Computed values

HSE06 ΔSCF on r²SCAN+rVV10 geometries run on a-SiO₂ (4.1 Si-CH₃/nm²), N atom (in a molecule with no bond to the surface; bonded to 2 C and Zr; one of 4 alike) of intact adsorbed Zr(NEtMe)4, surface concentration Γ = 0.69 nm⁻² (remark: not checked against measurements; one small patch, and a learned potential made the glass) finished: N 1s core-electron binding energy shift ΔCEBE relative to N with 2 C and Zr as bonded neighbours in Zr(NEtMe)4 vapour = -0.86 eV
PBEsol ΔSCF on r²SCAN geometries run on wurtzite gallium nitride, complex of nitrogen-site phosphorus and nitrogen-site phosphorus, charge +2, atom: N with 4 Ga at 1.91 to 1.99 Å, 3.6 Å from the defect (remark: such values missed their lab check) finished: EB(N 1s) − EB(N 1s, perfect crystal) = 0.80 eV
r²SCAN ΔSCF on r²SCAN+rVV10 geometries run on Ru(0001) (clean surface), N atom (bonded to 2 C and Ta, and to Ru of the surface; one of 3 alike) of intact adsorbed Ta(NMe2)5, surface concentration Γ = 0.99 nm⁻² (remark: not checked against measurements; at best metastable, as a reacted form is lower) finished: core-level N 1s binding-energy shift (relative to N bonded to 2 C and Ta in gaseous Ta(NMe2)5, 1.45, 1.45 and 2.04 Å from its heavy neighbours, after adding the adsorbate-free surface's work function) = 0.59 eV, initial-state part of the N 1s shift (relative to N bonded to 2 C and Ta in gaseous Ta(NMe2)5, 1.45, 1.45 and 2.04 Å from its heavy neighbours, after adding the adsorbate-free surface's work function) = 2.80 eV, final-state (screening) part of the N 1s shift (relative to N bonded to 2 C and Ta in gaseous Ta(NMe2)5, 1.45, 1.45 and 2.04 Å from its heavy neighbours, after adding the adsorbate-free surface's work function) = -2.21 eV
r²SCAN ΔSCF run on 4H-SiC (P63mc), interstitial N, 4H polytype, charge -1, atom: N with 1 C at 1.43 Å and 2 Si at 1.63 to 1.91 Å, part of the defect (remark: such values missed their lab check) finished: N 1s BE shift referenced to the nitrogen-on-carbon defect with charge +1 = -3.12 eV, initial-state component of the N 1s XPS chemical shift, referenced to nitrogen substituting for carbon in the +1 charge state = -3.26 eV, core-hole screening contribution to the N 1s binding-energy shift with respect to substitutional N_C with charge +1 = 0.14 eV
PBEsol ΔSCF on r²SCAN+rVV10 geometries run on W(110) (clean surface), N atom (bonded to O, and to 3 W of the surface) of intact adsorbed NO, surface concentration Γ = 0.88 nm⁻² (remark: not checked against measurements; at best metastable, as a reacted form is lower) finished: work-function-corrected N 1s binding energy shift vs. N with 3 bonded H neighbours in NH₃ vapour (Φ of the adsorbate-free surface added) = -2.09 eV
PBEsol ΔSCF on r²SCAN geometries run on wurtzite aluminum nitride (P6₃mc), aluminum-site platinum, charge -3, atom: N with 3 Al at 1.78 to 1.82 Å and 1 Pt at 2.10 Å, 2.1 Å from the defect (remark: such values missed their lab check) finished: EB(N 1s) − EB(N 1s, perfect crystal) = -2.26 eV
PBEsol ΔSCF on HSE06 geometries run on Al₀.₂₅Ga₀.₇₅N capped with Si₃N₄ on its polar surfaces, N atom (bonded to 2 Al at 1.84 to 1.90 Å and 2 Ga at 1.95 to 2.00 Å; 1.8 Å from the defect's centre; 1.3 Å into the Al0.25Ga0.75N from the interface at the metal face (0001) of Al0.25Ga0.75N) at an Al dangling bond (backed by three N) (charge +1; 1.2 Å into the Al0.25Ga0.75N from the interface at the metal face (0001) of Al0.25Ga0.75N) in a stack (remark: atoms' shifts narrowly missed their lab check; one small model of the interface) finished: N 1s binding energy shift with respect to the same atom without the defect = 0.64 eV, initial-state component of the N 1s CLS vs. the same atom in the defect-free cell = 0.66 eV, final-state contribution to the N 1s core-level shift relative to the same atom without the defect = -0.02 eV
HSE06 ΔSCF on r²SCAN+rVV10 geometries run on 2×1-reconstructed Si(100) slab with both atoms of every dimer singly H-terminated, N atom (in C6H19AlN3; bonded to H, 2 C and Al) of reacted Al(NMe2)3 (turned into C6H19AlN3 (with H from the slab, on Si)), surface concentration Γ = 0.85 nm⁻² (remark: not checked against measurements; other products may be lower) finished: Eb(N 1s) − Eb(1s of N bonded to 2 C and Al in gaseous Al(NMe2)3) = 2.13 eV